Calculated properties

bare W(110) versus 4H-SiC(0001), with one OH on each top Si atom, initial uptake of tetrakis(dimethylamido)hafnium after the inhibitor (dimethylamino)trimethylsilane (100 Pa; a layer with a one-molecule gap in each cell wherever it stays), at 10 Pa precursor
functional: transition-state theory on optB88-vdW//r2SCAN+rVV10 (no better than guessing on published processes)
remark: r2SCAN+rVV10 missed its lab check on sticking probabilities; first steps on ideal surfaces, not a film's selectivity; this approach missed its lab check on selectivity; uptake on W(110) may be too high; uptake on hydroxylated SiC may be too high
log10 of the uptake rate on W(110) over that on hydroxylated SiC (150 °C): 0.0
log10 of the uptake rate on W(110) over that on hydroxylated SiC (250 °C): 0.0
log10 of the uptake rate on W(110) over that on hydroxylated SiC (350 °C): 1.0